At the r²SCAN, with independent particles level, Ru7Ge (Cmmm) shows an imaginary refractive index k of the film at 248 nm of 3.29 and a film refractive index at 248 nm of 1.29.
At the optB86b-vdW level, moissanite-6H (silicon carbide) shows a mass density of 3.18 g/cm^3 and an energy relative to the most stable decomposition products of -265 meV atom⁻¹. In the lab, it shows a density of 3.21 g/cm³ (6H).
According to isotropic Eliashberg theory in r²SCAN, MnP-type molybdenum monoarsenide (Pnma) has a superconducting critical temperature T$_{c}$ from the isotropic Eliashberg equations of 1.3 K.
At the r2SCAN level, Ni2ErSi2 (I4/mmm) shows a formation enthalpy of -0.88 eV/atom.
According to strained cells' stresses (r²SCAN), chalcopyrite BeGeP$_{2}$ has a longitudinal modulus C$_{L}$ as entered in AMSET of 186 GPa.
According to G₀W₀@r²SCAN, ZnAl$_{2}$GeN$_{4}$ (I$\bar{4}$2m) has a hole Fermi-surface complexity factor from one-shot GW of 6.4, a G0W0 hole effective mass along the lightest direction of 0.99 m_0, a maximum directional hole effective mass (G₀W₀) of 1.59 m_0, an assured G₀W₀ valence-band complexity factor of 4.9 and an assured m*$_{DOS}$,h (G₀W₀) of 3.20 m_0.
At the r2SCAN level, Th$_{2}$In (I4/mcm) shows a mass density of 10.39 g/cm^3, an energy relative to the most stable decomposition products of 8 meV atom⁻¹, an atomization energy per atom of 5.04 eV/atom and a total DOS at the Fermi energy of 0.81 per eV per atom.
According to the bands' velocities (r²SCAN, with PBEsol's spin-orbit correction), Ir$_{4}$Cu$_{2}$B$_{3}$ (Amm2) has a ħω_p (r²SCAN) of 5.03 eV.
According to r2SCAN, Sc$_{2}$SnSb (Cmcm) has an atomic volume of 24.7 Å³/atom.
At the r²SCAN, from the Fermi surface level, TaPt$_{2}$ (Cmcm) shows an average plasma frequency ω$_{p}$ of 4.33 eV.
According to r²SCAN+rVV10, LiVCl$_{4}$ (P2/c) (remark: the magnetic order is undecided) has a site magnetic moment (max.) of 1.72 Bohr magnetons, a magnetization of 0.19 T and an E(lowest non-FM order) − E(FM) of 0.0 meV per magnetic atom.
At the r2SCAN level, CaTi$_{3}$O$_{7}$ (Pnma) shows a net spin moment of 0.00 μB per atom.
According to HSE06, holmium oxysulfate (C2/c) (remark: 4f levels left out) has a computed E$_{gap}$ of 7.14 eV.
At the r2SCAN level, AgCu$_{2}$SbS$_{4}$(102) (I$\bar{4}$2m) shows an E$_{vac}$ − E$_{F}$ of 5.58 eV.
According to HSE06, NaTbO$_{2}$ (I4$_{1}$/amd) (remark: 4f levels left out) has a computed E$_{gap}$ of 5.63 eV.
According to r2SCAN, Mg$_{3}$ZnSe$_{4}$ (P$\bar{4}$3m) has a r2SCAN Boltzmann-transport lattice thermal conductivity κ$_{l}$ along the best-conducting direction at room temperature of 16.21 W/(m K).